Calculated properties

crystal & space group & method & result \\
\hline
C$_8$H$_9$F$_8$N$_4$NiP & P4/nmm, #129 & r2SCAN+rVV10 & electrons per atom (filled shells, Ni 3d) 8.2; band centre from the valence band top (filled shells, Ni 3d) -1.90 eV; electrons per atom (filled shells, C 2p) 2.4; band centre from the valence band top (filled shells, C 2p) -5.51 eV; electrons per atom (filled shells, P 3p) 0.8; band centre from the valence band top (filled shells, P 3p) -8.16 eV \\
Sr$_4$ZrTi$_3$O$_{12}$ & Pmmm, #47 & r²SCAN & electrons per atom (filled shells, Zr 4d) 1.8; band centre from the valence band top (filled shells, Zr 4d) -3.52 eV; electrons per atom (filled shells, Ti 3d) 2.0; band centre from the valence band top (filled shells, Ti 3d) -3.28 eV; electrons per atom (filled shells, O 2p) 5.1; band centre from the valence band top (filled shells, O 2p) -2.23 eV \\
Ba4La2RuSbO12 & #12 & r²SCAN & electrons per atom (filled shells, Ru 4d) 5.5; band centre from the valence band top (filled shells, Ru 4d) -3.89 eV; electrons per atom (filled shells, Sb 5s) 0.7; band centre from the valence band top (filled shells, Sb 5s) -7.44 eV; electrons per atom (filled shells, Sb 5p) 1.1; band centre from the valence band top (filled shells, Sb 5p) -4.33 eV \\
rock-salt NbN & - & r²SCAN & electrons per atom (filled shells, Nb 4d) 3.5; band centre from the Fermi level (filled shells, Nb 4d) -4.46 eV; electrons per atom (filled shells, N 2p) 4.1; band centre from the Fermi level (filled shells, N 2p) -6.36 eV \\